Calculated properties

| Crystal | Symmetry | Case | Theory | Remark | Result |
|---|---|---|---|---|---|
| Zn$_{2}$HgS$_{3}$ | Imm2 | - | PET-MAD-S 1.6 (machine-learned potential) | - | volume 21.5 Å³/atom |
| Al$_{2}$Fe$_{3}$Si | P4/mmm | - | PBEsol | doubtful: it relaxed to a cell whose proportions differ from the given one's by over 8% | elastic constant C13 146.2 GPa; elastic constant C33 328.6 GPa; elastic constant C44 156.0 GPa; largest spin moment on one atom 0.635 μB; Poisson's ratio (Hill average) 0.250; longitudinal speed of sound in a polycrystal 7.803 km/s |
| PbCdGeO$_{4}$ | Pmc2$_{1}$ | - | r2SCAN+rVV10 | - | volume 13.7 Å³/atom |
| Cd$_{2}$AsI | I-42d | - | PBEsol | doubtful | hole mass (harmonic mean over directions) 0.172 m_e |
| half-Heusler TaFeSb | F-43m | +2.4% biaxial strain in the (111) plane, other dimensions held | HSE06 | - | calculated smallest direct gap 2.337 eV |
| Ti$_{2}$GeN | P6$_{3}$/mmc | - | SevenNet-l3i5 (machine-learned potential) | - | shear modulus (Hill average) 72.48 GPa; Young's modulus (Hill average) 189.1 GPa; elastic constant C11 259.6 GPa; elastic constant C12 99.38 GPa; elastic constant C13 115.4 GPa; elastic constant C33 273.3 GPa |
| Al$_{3}$PSb$_{2}$ | P3m1 | +0.8% axial strain in the [0001] direction | r2SCAN | without LO-TO splitting | top optical phonon 433 cm-1 |
| sodium nickelate | P2$_{1}$/c | [100], [010] shear strain component = +3% | HSE12s | - | net moment 0.25 μB/atom |
| IrTiGe | P-6m2 | - | PBEsol | - | elastic constant C13 80.80 GPa; elastic constant C33 366.1 GPa; elastic constant C44 62.91 GPa; Poisson's ratio (Hill average) 0.325; longitudinal speed of sound in a polycrystal 5.258 km/s; transverse speed of sound in a polycrystal 2.679 km/s |
| ordered Sn$_{0.4}$Si$_{0.1}$Ge$_{0.5}$ | R3m | P = 2 GPa | PBEsol | - | density of states within about 0.2 eV of the Fermi level 0.122 states/eV per atom |
| MgCuAg$_{2}$ | Pmm2 | - | PBEsol | - | bulk modulus 96 GPa |
| BaSiN$_{2}$ | I-42d | +2.4% isotropic strain within the (110) plane | PET-OMat-S (machine-learned potential) | without LO-TO splitting | top optical phonon 920 cm-1 |
| MoTiReS$_{6}$ | P3m1 | - | HSE06+D3(BJ) | doubtful: the cell isn't fully relaxed | energy of formation -0.98 eV/atom |
| Zn$_{7}$CdS$_{5}$Se$_{3}$ | P3m1 | - | r2SCAN | - | lowest optical phonon at the zone centre (negative if imaginary) 26.50 cm⁻¹; mean electronic relative permittivity 5.799; long-wavelength refractive index (mean over directions) 2.408 |
| WIrO$_{5}$ | I4mm | - | OFR2 | - | energy of formation -1.17 eV/atom |
| antiperovskite Sr3NSb | Pm-3m | - | PET-OMat-S+D3(BJ) (machine-learned potential) | - | mean lattice thermal conductivity at 300 K 2.848 W/(m K); mean lattice thermal conductivity at 300 K with a single isotope of each element 2.857 W/(m K) |